Simulation summary

optB88-vdW//r2SCAN+rVV10 run on Ru(0001) (clean surface), reaction Ru(chd)(CO)3 → C9H7O3Ru* + H* (by C-H scission; Ru(chd)(CO)3 = tricarbonyl(1,3-cyclohexadiene)ruthenium) at a full inhibitor layer of ethanol (bound by EtOH → C2H5O* + ½ H2; 5.7 per nm²), 1.57 nm² cell (remark: not checked against measurements; no path to this product was searched; the inhibitors move aside, over an unknown barrier) finished: reaction energy to the adsorbed products, relative to the separated reactants = -1.30 eV
RPBE//rev-vdW-DF2 run on the reaction cyclo[CH2CH2CH2CHCH]* → cyclo[CH2CH2CHCHCH]* + H* on Mo(321) (remark: not checked against measurements) finished: reaction energy with each species adsorbed separately = -0.52 eV